[hybrid DFT (HSE06)] an O vacancy with added H near the interface of HfO2 on Si(001), 1.1 Å into the amorphous HfO2 from interface 1, the upper (001) face of Si against HfO2 (remark: one site in one model; includes a wider rearrangement of the stack; its depth differs with its charge; not checked against measurements): EB for H relative to H_i 6.9 Å into a-HfO2 (EF at Si CBM, EB > 0 bound) = 0.20 eV